First-principles data

## Nb2WCN2 in Imm2
vdW-DF-cx results
electronic density of states near the Fermi level (within about 0.4 eV): 0.136 states/eV per atom

## Sc4Mn7Al in P-3m1, -3% uniaxial strain along [11-20], other dimensions held
SCAN results
electronic density of states near the Fermi level (within about 0.4 eV): 0.981 states/eV per atom

## tetragonal niobium nickel aluminum silicide (Nb₈Ni₂AlSi) in P422, #89, cell parameters taken from Nb₈Ni₂SnSi
DFT-PBE results
electronic density of states near the Fermi level (within about 0.4 eV): 0.918 states/eV per atom

## monoclinic MnVNP in Cc, #9, (001) biaxial strain, ε = -1.6%
DFT (LDA) results
remark: doubtful: the average over energy may be far from the value at the Fermi level itself, and can even change the other way
electronic density of states near the Fermi level (within about 0.4 eV): 0.743 states/eV per atom